the aqueous conversion of [Hf(HO2)(O2)(OH)3(H2O)]²⁻ (distorted pentagonal bipyramidal, singlet, ligand bound by 3 O, protonated at O) to [Hf(HO2)2(OH)4]²⁻ (octahedral, singlet, ligand bound by 2 O, protonated at O ×2), balanced by liquid water; ligand, in any protonation state: peroxide; ωB97M-V/SMD//B3LYP-D4 with no outer waters (remark: not checked against measurements); standard Gibbs energy change at 25 °C 1.4 kJ/mol
the aqueous conversion of [Cu(C2H6O7P2)(H2O)]⁻ (distorted T-shaped, singlet, ligand bound by 2 phosphoryl O, protonated at alcohol O and phosphoryl O ×2) to [Cu(C2H6O7P2)(H2O)2]⁻ (tetrahedral, singlet, ligand bound by 2 phosphoryl O, protonated at alcohol O and phosphoryl O ×2), balanced by liquid water; ligand, in any protonation state: 1-hydroxyethane-1,1-diphosphonate; LC-ωPBE-D3(BJ)/SMD//B3LYP-D4 with no outer waters (remark: not checked against measurements); standard Gibbs energy change at 25 °C 9.4 kJ/mol